According to MACE-MPA-0 (machine-learned potential), InZnY2 [P4/mmm] (-1.2% uniaxial strain along [001]) has a lowest optical phonon at the zone centre (negative if imaginary) of 91.93 cm⁻¹.
According to DFT (PBEsol), HfSiGe2O8 [Pmmm] has a lowest optical phonon at the zone centre (negative if imaginary) of 82.64 cm⁻¹, a mean electronic relative permittivity of 4.532 and a long-wavelength refractive index (mean over directions) of 2.129.
At the DFT (PBEsol) level, HgAgSbO4 [I-4] shows a lowest optical phonon at the zone centre (negative if imaginary) of -40.42 cm⁻¹.
At the Tersoff (force field) level, SiGe [R-3m] (+3% biaxial strain in the (11-20) plane) shows a lowest optical phonon at the zone centre (negative if imaginary) of 83.41 cm⁻¹.
At the SevenNet-l3i5 (machine-learned potential) level, CdLu2SiO6 [R-3] shows a lowest optical phonon at the zone centre (negative if imaginary) of 97.86 cm⁻¹.
At the SevenNet-0+D3(BJ) (machine-learned potential) level, SrSiO3 (strontium metasilicate) [P212121] shows a lowest optical phonon at the zone centre (negative if imaginary) of 48.08 cm⁻¹.
At the PET-OMat-S (machine-learned potential) level, CaSr2O3 [P-3m1] (-1% biaxial strain in the (0001) plane) shows a lowest optical phonon at the zone centre (negative if imaginary) of 95.36 cm⁻¹, a mean lattice thermal conductivity at 300 K of 6.747 W/(m K), a lattice thermal conductivity across the c axis at 300 K of 6.556 W/(m K), a lattice thermal conductivity along the c axis at 300 K of 7.128 W/(m K) and a mean lattice thermal conductivity at 300 K with a single isotope of each element of 6.771 W/(m K).
According to DFT (PBEsol), Al2La6O [Fm-3m] (+1.5% uniaxial strain along [110]) has a lowest optical phonon at the zone centre (negative if imaginary) of 10.05 cm⁻¹.
At the r²SCAN+D3(BJ)-ATM level, Sr2AlAsO6 [Fm-3m] (+1% uniaxial strain along [111]) shows a lowest optical phonon at the zone centre (negative if imaginary) of 125.4 cm⁻¹, a mean electronic relative permittivity of 3.804, a long-wavelength refractive index (mean over directions) of 1.950 and a birefringence (extraordinary less ordinary index) of 0.004.
According to DFT (PBEsol), GaMg2PN4 [Pmn21] has a lowest optical phonon at the zone centre (negative if imaginary) of 148.6 cm⁻¹, a mean electronic relative permittivity of 4.726 and a long-wavelength refractive index (mean over directions) of 2.174.
According to HSE06 hybrid DFT, Al2TeS [R3m] (on the lattice of Ga2TeS) has a lowest optical phonon at the zone centre (negative if imaginary) of 100.5 cm⁻¹.
According to HISS, AlLaSi [P-6m2] (on the lattice of LaAlGe) has a lowest optical phonon at the zone centre (negative if imaginary) of 92.08 cm⁻¹.
At the DFT (PBEsol) level, Y2SbTe [R3m] shows a lowest optical phonon at the zone centre (negative if imaginary) of 103.0 cm⁻¹, a resistivity from phonons at 300 K (in the basal plane) of 37.89 μΩ cm, a resistivity from phonons at 300 K (along c) of 105.3 μΩ cm, an electron-phonon coupling constant λ of 0.327 and an electrons' mean free path at 300 K of 4.957 nm.
At the DFT (PBEsol) level, L12 SnPd3 (+3.6% biaxial strain in the (001) plane, other dimensions held) shows a lowest optical phonon at the zone centre (negative if imaginary) of 84.76 cm⁻¹.
According to HSE06 hybrid DFT, TaW5 [Cmmm] (at 6 GPa) has a lowest optical phonon at the zone centre (negative if imaginary) of 159.9 cm⁻¹.
At the PET-MAD-S 1.6 (machine-learned potential) level, Ga2Sc2Y3N7 [R-3m] shows a lowest optical phonon at the zone centre (negative if imaginary) of 59.51 cm⁻¹.
At the DFT (PBEsol) level, Hg3ZnS4 [R3m] shows a lowest optical phonon at the zone centre (negative if imaginary) of 21.73 cm⁻¹.
At the r2SCAN meta-GGA level, Cu2OSe [I-42d] shows a lowest optical phonon at the zone centre (negative if imaginary) of 27.85 cm⁻¹.
At the SevenNet-0 (machine-learned potential) level, CdZnBe2Se4 [Pc] shows a lowest optical phonon at the zone centre (negative if imaginary) of 51.58 cm⁻¹.
At the r2SCAN meta-GGA level, CuRh2Ir2 [Cm] (at 5 GPa) shows a lowest optical phonon at the zone centre (negative if imaginary) of 147.6 cm⁻¹.
At the MACE-MPA-0 (machine-learned potential) level, L12 Pd3Fe (at 7.5 GPa) shows a lowest optical phonon at the zone centre (negative if imaginary) of 144.6 cm⁻¹.
According to r2SCAN meta-GGA, Cu2Au2Ag [C2/c] (+1.5% biaxial strain in the (001) plane) has a lowest optical phonon at the zone centre (negative if imaginary) of 36.33 cm⁻¹.
According to r2SCAN meta-GGA, Pd8Te [I4/mmm] (+2% uniaxial strain along [001], other dimensions held) has a lowest optical phonon at the zone centre (negative if imaginary) of 47.19 cm⁻¹.
According to r²SCAN+D3(BJ), TiO2 (titania) [R3m] has a lowest optical phonon at the zone centre (negative if imaginary) of -262.9 cm⁻¹.